First-principles data

At the DFT (PBEsol) level, the Ni_{Cu} defect in orthorhombic CuScCaSe3 in Cmcm (1 in 6) (remark: doubtful) shows a calculated maximum gap around the Fermi energy of 0.368 eV.

According to hybrid DFT (HSE06), Se substituting for O in K2H6PbO6 in R-3 (1 in 24) has a calculated maximum gap around the Fermi energy of 2.530 eV and a calculated E_gap (HOMO-LUMO) of 2.530 eV.

According to DFT (r2SCAN), the neutral V_{Ca} defect in orthorhombic CaKCl3 in Cmcm (30-atom cell) (remark: doubtful: the cell, or its vacuum, may be too small for this result) has a calculated maximum gap around the Fermi energy of 4.819 eV and a calculated E_gap (HOMO-LUMO) of 0.705 eV.

At the DFT-LDA level, a neutral Cd interstitial in Cd3Hg2Te5 in Cm (30-atom cell) shows a calculated maximum gap around the Fermi energy of 0.230 eV and a calculated E_gap (HOMO-LUMO) of 0.230 eV.

According to DFT (PBEsol), the O_{N} defect (site 3 of 3) in rhombohedral ordered Sc0.6Al0.4N in R-3m (1 in 20) has a calculated maximum gap around the Fermi energy of 0.485 eV and a calculated E_gap (HOMO-LUMO) of 0.000 eV.

According to DD-r²SCANH, the Sn_{V} defect in orthorhombic VLiRb2S4 in Fddd (1 in 4) (remark: doubtful: the run may have ended in a false, metastable or unconverged electronic or spin state) has a calculated maximum gap around the Fermi energy of 2.603 eV, a total spin magnetic moment of the cell of 0.000 μB and a largest single-site spin moment (m_max) of 0.173 μB.

At the DFT (r2SCAN) level, KGeVCl6 in P312 shows a calculated maximum gap around the Fermi energy of 2.012 eV and a calculated E_gap (HOMO-LUMO) of 0.321 eV.

At the GW (G₀W₀@HSE06) level, hexagonal BaLiAs in P-6m2 shows a calculated maximum gap around the Fermi energy of 1.435 eV and a calculated E_gap (HOMO-LUMO) of 1.435 eV.

According to RS-DDH, the neutral V_{Si} defect (next to 1 C) in rhombohedral ordered Si3.5Ge1.5C2 in R3 (42-atom cell) has a calculated maximum gap around the Fermi energy of 0.499 eV and a calculated E_gap (HOMO-LUMO) of 0.499 eV.

According to MGGAC, In3Ga2PAs4 in Cm has a calculated maximum gap around the Fermi energy of 1.409 eV and a calculated E_gap (HOMO-LUMO) of 1.409 eV.

Experiment gives undoped SnTe (rock salt) a band gap of 0.18 eV (300 K, direct). According to DFT (r2SCAN), the Pb_{Sn} defect in orthorhombic SnTe in Pnma (1 in 16) has a calculated maximum gap around the Fermi energy of 0.339 eV and a calculated E_gap (HOMO-LUMO) of 0.339 eV.

According to r²SCAN+D4, tetragonal ordered Mg0.5Cd0.5Se in P-4m2 has a calculated maximum gap around the Fermi energy of 2.083 eV and a calculated E_gap (HOMO-LUMO) of 2.083 eV.